First-principles data

clean Ru(0001) surface, reaction [C6H15O3Si]* + Hf(OtBu)4 → OtBu* + [C6H15O3Si]Hf(OtBu)3* (Hf(OtBu)4 = tetrakis(tert-butoxo)hafnium) at a full inhibitor layer of trimethoxy(propyl)silane (bound by Si(nPr)(OMe)3 → SiC6H15O3* + ½ H2; 1.9 per nm²), less one molecule per cell,, supercell area of 1.57 nm²; r²SCAN+rVV10 (remark: an unconfirmed saddle); q_Bader of the reacting Ru atom at the transition state 0.02 e; q_Bader of the reacting Hf atom at the transition state 2.67 e